At the DFT-LDA level, AlBN2 (Cm) (-0.75% (001) biaxial strain) shows an energy relative to the unstrained cell of 1.780 meV/atom and a mean in-plane stress, positive in tension of -4.207 GPa.

At the GGA-PBEsol level, Mg7CaSeSTe6 (Pm) shows a transverse speed of sound in a polycrystal of 1.664 km/s and an elastic Debye temperature of 176.5 K.

According to HSE, orthorhombic perovskite InBiO3 (Pna2_1) (-1.2% (001) biaxial strain) has a calculated smallest direct gap of 4.330 eV.

At the r2SCAN+SOC level, ZrHfN (Cmmm) shows a volume of 15.7 Å³ per atom.

According to GGA-PBEsol, TaLaMg2O6 (R-3) has a shear modulus (Hill average) of 78.64 GPa, a Young's modulus (Hill average) of 201.9 GPa, an elastic constant C11 of 272.4 GPa, an elastic constant C12 of 112.5 GPa and an elastic constant C13 of 92.19 GPa.

According to r²SCAN, Rb2H2S (C2/c) (remark: doubtful) has a hole mass (harmonic mean over directions) of 3.178 m_e.

At the GGA-PBEsol level, Cu2HgSnSeTe3 (Cm) (remark: without LO-TO splitting) shows a top optical phonon of 201 cm⁻¹.

According to GGA-PBEsol, Hf3Rh3Ni2B (P-62m) has an elastic constant C33 of 312.9 GPa, an elastic constant C44 of 104.6 GPa, a Poisson's ratio (Hill average) of 0.297, a longitudinal speed of sound in a polycrystal of 5.239 km/s, a transverse speed of sound in a polycrystal of 2.816 km/s and an elastic Debye temperature of 389.2 K.